Zn at the fcc Cu Σ5 (210)[001] symmetric tilt GB (0.86 nm² per solute atom) was studied in DFT (r2SCAN) (remark: not checked against measurements), where its free-surface segregation energy, ΔE_seg^FS, relative to substitutional solute in bulk Cu, for the lowest-energy site on either fracture surface (negative = segregation favored) equals -0.34 eV.
Within DFT (r2SCAN), interfacial Ta in the Cu(111)/N-TaN(0001) coincidence interface (N-terminated TaN, WC structure type) (A = 0.66 nm² per solute, coincidence lattice of 4:3 surface meshes, azimuthal rotation 30°, TaN strained by -0.6% and -0.6%) (remark: not checked against measurements; an idealized interface, with no sites tried inside the TaN; the two sides sheared, so it depends on the coverage; the fracture surfaces are metastable) is found to have a free-surface segregation energy of a solute from a substitutional site in bulk Cu to the TaN fracture surface (negative if bound) of -3.47 eV.
S at the coincidence interface of Cu(111) with Ti-terminated TiN(111) (one solute atom per 0.66 nm², matched at 4:3 surface cells, rotated by 30°, TiN strained by -2.4% and -2.4%) was studied in DFT (r2SCAN) (remark: not checked against measurements; an idealized interface, with no sites tried inside the TiN; the conductor would break within itself first), where its solute segregation energy to the free Cu fracture surface relative to a substitutional site in bulk Cu (negative if bound) equals -2.21 eV.